First-principles data

CaZnGe (P4/nmm, No. 129) by r2SCAN-L => volume 20.9 Å^3/atom